| Crystal | Case | Theory | Remark | Shortest nonbonded distance from adsorbate Ga to surface F [Å] | Largest change in Ga-C bond length on adsorption [Å] |
|---|---|---|---|---|---|
| GaMe3 adsorbed on fluorinated rutile TiO2(110), with 5.2 terminal F and 5.2 bridging F per nm² | coverage 0.87 per nm², intact | r²SCAN+rVV10 | the gap nearly closes, so it's sensitive to the cell and method; the surface is metastable, as it has a lower form; at best metastable, as a reacted form is lower in r2SCAN+rVV10 | 2.89 | 0.016 |